* α-cristobalite SiO2(101) with 4.9 single silanols per nm², band of the bend of OH bonded to Hf (mixed with the torsion of OH bonded to Si; one mode per cell) at the reacting site after the step O-HfCl2(OH)* + H2O → O-HfCl(OH)2* + HCl (earlier: HfCl4 binds at O-H and loses Cl as HCl, then H2O replaces the grafted group's Cl with OH, releasing HCl), 1.6 nm² cell: DFT-PBEsol (remark: not checked against measurements; the product may have lower forms; less sure, as it couples to atoms that were held; rough, from few k-points) infrared intensity (per cell, summed over both in-plane directions) 220 km/mol